Simulation summary

Calculations on Bi at the Σ3 (111)[11̄0] symmetric tilt grain boundary of bcc Mo (solute concentration at the boundary of 1 atom/0.69 nm²) with DFT-PBEsol (remark: only its sign in r2SCAN was checked against measurements) yield a Rice-Wang change in the work of separation per solute atom (negative if embrittling) (solute at its most stable site on either fracture surface) of -2.75 eV.